Simulation summary

- (0 1 0) KTlCdSnTe4 surface (space group I222), 8.4 Å thick film: DFT (PBEsol) electron affinity 4.1 eV
- (0 1 0) ordered CdS0.5Te0.5 surface (space group Pmc21), 22.5 Å thick film: DFT (LDA) electron affinity 4.9 eV
- BaAg2SiS2Te2 (space group C2), (100) surface, 10.7 Å film: DFT (r2SCAN) electron affinity 3.6 eV
- (11-20) Zr2N2S surface (space group P-3m1), 5.4 Å thick film: TPSS electron affinity 3.0 eV
- (1 0 0) Y3Sc2InN6 surface (space group C2/m), 10.0 Å thick film: DFT (PBEsol) electron affinity 2.5 eV
- Sr2MgSb2 (space group Cmc21), (100) surface, 4.7 Å film: DFT (PBEsol) electron affinity 3.1 eV
- NiO2 (nickel dioxide) (space group P63mc), 2D slab, thickness of 3 layers: HSEsol electron affinity 6.9 eV
- (1 1 0) NaCaP surface (space group F-43m), 14.2 Å thick film: DFT (PBEsol) electron affinity 2.5 eV
- Pd2GeO6, neutral oxygen vacancy defect (next to 2 Ge and 1 Pd) in a sheet, simulation box of 27 atoms: LAK (remark: doubtful) electron affinity 6.2 eV
- CuSn2GaO4 (space group C2/m), (100) surface, 16.9 Å film: DFT (PBEsol) electron affinity 3.5 eV
- (11-20) CsLiTlBi surface (space group R3m), 9.8 Å thick film: BEEF-vdW electron affinity 2.8 eV
- Sr2ZnNAs (space group P21/m), (010) surface, 4.0 Å film: DFT (PBEsol) electron affinity 2.2 eV
- Sn2PtS6, neutral sulfur vacancy defect (next to 1 Pt and 2 Sn) in a sheet, simulation box of 27 atoms: DFT (r2SCAN) (remark: doubtful) electron affinity 4.9 eV
- Pb2FeTaO6 (lead iron tantalate) (space group I4/m), (1 0 0) face, 8.4 Å thick film: rMS-RPBEl (remark: not the ground state) electron affinity 4.6 eV
- (0 1 0) SrCuCo2F8 surface (space group Cmmm), 10.8 Å thick film: hybrid DFT (HSE06) electron affinity 4.9 eV
- (11-20) Ca2H3Br surface (space group P-3m1), 11.6 Å thick film: SCAN electron affinity 1.1 eV